Calculated properties

According to r2SCAN, rhombohedral La6O12U (R-3, no. 148) (biaxially strained by +1.5% in the (0001) plane, cell otherwise fixed) has an average nearest-neighbor distance of 2.284 Å, a minimum distance from La to its nearest neighbors of 2.385 Å and a maximum distance from La to its first-shell neighbors of 2.862 Å.